native oxide of Co metal (wurtzite CoO(0001) model, 5.7 bridging OH groups per nm²), reaction Ru(tmm)(CO)3 → C7H5O3Ru* + H* (by C-H scission, and then H2O leaves to the gas; Ru(tmm)(CO)3 = tricarbonyl(trimethylenemethane)ruthenium) at a full inhibitor layer of (dimethylamino)trimethylsilane (bound by SiMe3(NMe2) + H* → SiC3H9* + C2H7N; 2.8 per nm²), less one molecule per cell,, simulation cell cross-section 1.40 nm²; r2SCAN+rVV10; Bader charge of the reacting Co atom at the transition state: 1.24 e; Bader charge of the reacting O atom at the transition state: -1.24 e; Bader charge of the reacting C atom at the transition state: -0.53 e; Bader charge of the reacting H atom at the transition state: 0.48 e
clean cobalt (0001) surface, reaction MoCl5 → MoCl4* + Cl* at a full inhibitor layer of butanal (bound by butanal → C4H7O* + ½ H2; 6.1 per nm²), simulation cell cross-section 1.47 nm²; r2SCAN+rVV10 (remark: an unconfirmed saddle; the inhibitors move aside, over an unknown barrier); Bader charge of the reacting Co atom at the transition state: 0.15 e; Bader charge of the reacting Mo atom at the transition state: 1.81 e; Bader charge of the reacting Cl atom at the transition state: -0.68 e